DFT results

PBEsol ΔSCF on r²SCAN+rVV10 geometries predicts that a Hf atom (in C8H25HfN4; bonded to 4 N, and to O and N of the surface) of reacted Hf(NMe2)4 (turned into C8H25HfN4 (with H from the slab, on N and O)) on aminated monoclinic HfO2(001), with 3.8 bridging NH2 and 3.8 bridging OH per nm² (coverage 0.95 per nm²) (remark: its lab check passed, but had no case like this; the surface is metastable, as it has a lower form; its calibration, in a metal, may not carry over; other products may be lower; less sure for a transition metal in a compound) has an E_B(Hf 4f7/2) (adsorbate-free surface E_vac = 0, calibrated to one experimental line) of 19.65 eV.

PBEsol ΔSCF on r²SCAN+rVV10 geometries predicts that a Hf atom (bonded to 4 O, and to Mo of the surface) of intact adsorbed Hf(OiPr)4 on uncovered (110) face of molybdenum (adsorbed at an areal density of 0.65/nm²) (remark: its lab check passed, but had no case like this; its calibration, in a metal, may not carry over; less sure for a transition metal in a compound) has a Hf 4f7/2 binding energy (referenced to the Fermi level, calibrated to one measured line) of 15.12 eV.